With r2SCAN+rVV10, we obtain for RbTlS4(111) [P4/nbm] a work function φ of 3.84 eV.
With r2SCAN, we obtain for PtCu6(10-17) [R-3m] a work function φ of 4.83 eV.
With PBEsol, we obtain for RbMo3S3(10-10) [P63/m] a work function φ of 2.89 eV.
With r2SCAN, we obtain for the (10-10) surface of Ti2InN [P63/mmc] a work function φ of 3.86 eV.
With r2SCAN, we obtain for the (110) surface of HfCoSn [F-43m] (no spin) a work function φ of 4.13 eV.
Calculations on Hf2SnN MAX phase(10-13) [P63/mmc] with r2SCAN yield a work function φ of 3.94 eV.
With PBEsol, we obtain for the (10-10) surface of Ti3AlC2 [P63/mmc] a work function φ of 3.98 eV.
With r2SCAN, we obtain for MnRh6Zn5(010) [Cmmm] a work function φ of 4.74 eV.
Calculations on BaAg5(21-30) [P6/mmm] with r2SCAN yield a work function φ of 3.14 eV.
With r2SCAN, we obtain for MoCoB(112) [Pnma] (ISPIN = 1) a work function φ of 4.81 eV.
With r2SCAN, we obtain for Ti3GaN(011) [Cmcm] a work function φ of 3.82 eV.
Calculations on YRh2Ge2(001) [I4/mmm] with r2SCAN yield a work function φ of 2.86 eV.